Computed values

formula; space group; method; calculated band gap [eV]
Cu2CdSiSe2Te2; #42; HSE06; 1.19
SrScAgSe3; #63; HSE06; 1.82